When Ca(001) on CaWO4(112) (scheelite structure) is calculated with r2SCAN+rVV10 (remark: this method failed its lab check), the work of separation (WoS) is 1.20 J m-2, the work of adhesion (limited to the metal's work of cohesion) is 1.10 J m-2 and the contact angle is 0 degrees.

When a film of molybdenum (110) on corundum-structured alumina (11−20) is calculated with r2SCAN+rVV10 (remark: this method failed a lab check: a work of adhesion's change between two substrates), the work of separation (WoS) is 2.11 J m-2, the work of adhesion (limited to the metal's work of cohesion) is 2.11 J m-2 and the contact angle is 112 degrees.

When cubic ZrRu (110)/trigonal zirconium diselenide (0001) is calculated with r2SCAN+rVV10 (remark: this method failed a lab check: work of separation), the work of interfacial separation is 1.88 J m-2.

We ran r2SCAN+rVV10 on P-4m2 Si3Ge(112) [diamond structure (110)] on Pnnm InS(100) and found that its work of interfacial separation is 1.13 J m-2, its closest atomic contact across the interface is 2.17 Å and its interface dipole potential is -0.43 eV.

When t-ZrO<sub>2</sub> (100)/cubic lithium telluride (110) is calculated with r2SCAN+rVV10, the work of interfacial separation is 1.09 J m-2, the closest atomic contact across the interface is 1.87 Å and the interface dipole potential is -1.41 eV.

When Pm-3m ScF3(110) on Fm-3m CdO(100) is calculated with r2SCAN+rVV10, the work of interfacial separation is 0.95 J m-2, the closest atomic contact across the interface is 2.14 Å and the interface dipole potential is 3.55 eV.

When tetragonal Ba<sub>3</sub>TiS<sub>5</sub> (001)/orthorhombic strontium hafnate (010) is calculated with r2SCAN+rVV10, the work of interfacial separation is 0.95 J m-2, the closest atomic contact across the interface is 2.43 Å and the interface dipole potential is 1.61 eV.

When H-phase Ti<sub>2</sub>AlN (0001)/bixbyite gadolinium oxide (110) is calculated with r2SCAN+rVV10 (remark: this method failed a lab check: work of separation), the work of interfacial separation is 1.85 J m-2.

When Pm-3m LaPd3(111) on P63/mmc InGaO3(0001) is calculated with r2SCAN+rVV10 (remark: this method failed a lab check: work of separation), the work of interfacial separation is 2.38 J m-2.

We ran r2SCAN+rVV10 on cubic yttrium nitride (100)/hexagonal molybdenum diselenide (0001) and found that its work of interfacial separation is 0.56 J m-2, its closest atomic contact across the interface is 3.18 Å and its interface dipole potential is -1.01 eV.

We ran r2SCAN+rVV10 on orthorhombic vanadium monoboride (010)/wurtzite-stannite Cu<sub>2</sub>MgSiS<sub>4</sub> (010) (remark: this method failed a lab check: work of separation) and found that its work of interfacial separation is 2.11 J m-2.

When trigonal IrGe<sub>4</sub> (0001)/cubic K<sub>2</sub>Pt (111) is calculated with r2SCAN+rVV10 (remark: this method failed a lab check: work of separation), the work of interfacial separation is 1.40 J m-2.